| crystal | space group | theory | remark | highest Γ-point phonon frequency [cm-1] |
|---|---|---|---|---|
| W5Ag2 | C2/m | PET-OMAD-S (machine-learned potential) | without LO-TO splitting | 209 |